Calculated properties

According to rev-vdW-DF2//r²SCAN+rVV10, the reaction MoCl5 → MoCl4* + Cl* at a full inhibitor layer of ethanethiol (bound by EtSH + OH* → C2H5S* + H2O; 4.5 per nm²) on amorphous Al2O3 with 7.2 OH per nm² (1.11 nm² cell) (remark: not checked against measurements; from a constrained structure, not a true saddle; one patch of a glass that a learned potential made; the slab has a lower form) has an apparent barrier (transition state vs. separated reactants) of 1.17 eV, an activation barrier relative to the adsorbed state of 2.21 eV and a change in transition-state energy due to the inhibitor (inhibited − uninhibited, most favorable site on each) of 2.58 eV.
According to rev-vdW-DF2//r²SCAN+rVV10, the reaction Hf(NMe2)4 → C8H23HfN4* + H* (by C-H scission; Hf(NMe2)4 = tetrakis(dimethylamido)hafnium) at a full inhibitor layer of isopropanol (bound by iPrOH → C3H7O* + ½ H2; 4.0 per nm²), less one molecule per cell, on clean (110) surface of tungsten (surface cell area 1.48 nm²) (remark: not checked against measurements; from a constrained structure, not a true saddle) has an apparent barrier (transition state vs. separated reactants) of 0.44 eV, an activation barrier relative to the adsorbed state of 1.03 eV and a change in transition-state energy due to the inhibitor (inhibited − uninhibited, most favorable site on each) of 3.48 eV.
According to optB88-vdW//r²SCAN+rVV10, the reaction Hf(NMe2)4 → HfC8H24N4* (in which the surface's N-Si bond parts; Hf(NMe2)4 = tetrakis(dimethylamido)hafnium) on amorphous Si₃N₄ surface with 4.3 NH₂ nm⁻² and 4.3 NH nm⁻² (surface cell area 1.16 nm²) (remark: r2SCAN+rVV10 missed its lab check on barriers; its edge-sharing tetrahedra may be unusually reactive; one patch of a glass that a learned potential made; the slab has a lower form) has an apparent barrier (transition state vs. separated reactants) of -0.04 eV.
At the PBE0-D3(BJ) on r²SCAN+rVV10 geometries level, the reaction Si-O + H2O → Si-OH + H-O of one molecule with one Si-O bond in amorphous Zn₂SiO₄ network (avg. over 3 typical bond sites) (remark: barely checked against measurements; a learned potential made the glass; probably about 0.2 eV too low, to judge by coupled cluster on molecules; the search is unsure in glasses with a metal; at some sites the attacked bond doesn't fully break; at some sites it includes a lasting rearrangement of the glass) shows a saddle-point energy (isolated molecule + pristine glass taken as zero) of 1.32 eV.
At the rev-vdW-DF2//r²SCAN+rVV10 level, the reaction HfI4 → HfI4* (between the inhibitors) at a full inhibitor layer of butanal (bound by butanal → C4H7O* + ½ H2; 3.8 per nm²) on bare Ru(0001) (1.57 nm² cell) (remark: not checked against measurements; the inhibitors move aside, over an unknown barrier; the top may be a constrained point on the way into the layer) shows an apparent barrier (transition state vs. separated reactants) of -0.26 eV and an activation barrier relative to the adsorbed state of 0.28 eV.
According to rev-vdW-DF2//r²SCAN+rVV10, the reaction O-GaMe2* + O3 → O-GaMe(CH2-OOOH)* (oxidant's insertion; following O-H* + GaMe3 → O-GaMe2* + CH4; the grafted Ga is bonded to one O and one OH of the surface) on hydroxylated (101) surface of α-cristobalite SiO₂, 4.9 OH nm⁻², all single silanols (1.63 nm² supercell) (remark: not checked against measurements; one determinant describes ozone poorly) has an apparent activation energy (TS relative to the separated reactants) of 0.53 eV and an activation energy for the back reaction of 2.50 eV.
According to rev-vdW-DF2//r²SCAN+rVV10, the reaction WF6 → WF5* + F* at a full inhibitor layer of acetic acid (bound by AcOH → C2H3O2* + ½ H2; 5.6 per nm²) on clean TiN(100) surface (surface cell area 1.78 nm²) (remark: not checked against measurements; from a constrained structure, not a true saddle; other bonds change too; the inhibitors move aside, over an unknown barrier) has an apparent barrier (transition state vs. separated reactants) of 0.21 eV and a change in transition-state energy due to the inhibitor (inhibited − uninhibited, most favorable site on each) of 2.57 eV.
At the PBE0-D3(BJ) on r²SCAN+rVV10 geometries level, the reaction Zr-O + H2O → Zr-OH + H-O of one molecule with one Zr-O bond in amorphous Zr2Al2O7 (at one 2.18 Å bond picked for a low transition state, with the attacked Zr bonded to 6 O, and the leaving O to 3 Zr at angles of 104° and 133° to the bond) (remark: barely checked against measurements; a learned potential made the glass; other bonds change too; probably about 0.2 eV too low, to judge by coupled cluster on molecules; the search is unsure in glasses with a metal; the attacked bond doesn't fully break; a higher saddle may lie on the way) shows a saddle-point energy (isolated molecule + pristine glass taken as zero) of -0.02 eV.